DFT results

Formula  Space group  System  Method  Remark  Result  experimental value
alpha-AgS₂Sb  C2/c, #15  under biaxial strain of +2.4% in the (100) plane  HSE06@PBE  -  calculated VBM–CBM gap 2.20 eV  unstrained AgS2Sb (miargyrite, C2/c): band gap = 1.7 eV
Ag₂Pb₂Sr  P4/nmm, #129  -  DFT (PBEsol)  -  ΔE_f -0.22 eV atom⁻¹  -
Fe3Co2Al3  R3m  -  EAM (force field)  -  VRH shear modulus G 58.17 GPa; aggregate Young's modulus Y (VRH) 152.3 GPa; C11 232.5 GPa; C12 96.49 GPa; C13 75.03 GPa; C33 240.2 GPa  -
LaNiSb₂  P4/nmm, #129  -  hybrid DFT (HSE06)  -  average DOS within approximately ±0.2 eV of the Fermi level 0.427 states/eV per atom  -
ordered In₀.₆Al₀.₄P₀.₆As₀.₄  Cm, #8  -  vdW-DF3-opt2  -  directional harmonic mean hole mass ⟨1/m_h*⟩⁻¹ 0.180 m_0  -
B₂Co  Pmmn, #59  -  RPA@r2SCAN  -  ΔE_f 0.01 eV atom⁻¹  -
Ga₂Mg₂Sn₃  P1̄, #2  cell parameters taken from In₂Ga₂Sn₃  vdW-DF-C09  -  average DOS within approximately ±0.2 eV of the Fermi level 0.420 states/eV per atom  -
Al₃As₂P  Immm, #71  -  DFT (PBEsol)  -  average DOS within approximately ±0.2 eV of the Fermi level 0.366 states/eV per atom  -
Al₃As₇Ga₂In₂  R3m, #160  -  DFT (r2SCAN)  -  cell volume per atom 24.4 Å^3/atom  -
CMo₂N₃Nb₂  P3m1, #156  -  DFT (r2SCAN)  -  average DOS within approximately ±0.2 eV of the Fermi level 0.366 states/eV per atom  -
Co₂CuHf₄  R3̄m, #166  -  MACE-MPA-0 (machine-learned potential)  without LO-TO splitting  highest-frequency Γ mode without LO–TO splitting 173 cm⁻¹  -
Pt₂TaTi₅  P4̄m2, #115  -  hybrid DFT (HSE06)  -  average DOS within approximately ±0.2 eV of the Fermi level 0.648 states/eV per atom; VRH shear modulus G 80.36 GPa; aggregate Young's modulus Y (VRH) 211.0 GPa; C11 317.5 GPa; C12 118.7 GPa; C13 122.7 GPa  -